1. HfNiSn half-Heusler: LAK elastic modulus C<sub>33</sub> 245 GPa, elastic modulus C<sub>44</sub> 73.4 GPa, elastic modulus C<sub>66</sub> 73.4 GPa
2. Gd2CuO4 [I4/mmm], on the r2SCAN+U structure: r²SCAN+U with independent particles and HSE06's gap, at 589 nm optical refractive index 2.26, birefringence 0.359